Calculated properties

## BaZnSn (P6$_{3}$/mmc), r2SCAN structure
LAK + Boltzmann transport with a constant mean free path results
remark: not checked against measurements
transverse orbital magnetoresistance Δρ/ρ (averaged over three axes, with field times mean free path at 100 T nm): 1.5 %
transverse orbital magnetoresistance Δρ/ρ (averaged over three axes, with field times mean free path at 1000 T nm): 99 %
longitudinal orbital magnetoresistance Δρ/ρ (averaged over three axes, with field times mean free path at 100 T nm): 0.10 %
longitudinal orbital magnetoresistance Δρ/ρ (averaged over three axes, with field times mean free path at 1000 T nm): 2.8 %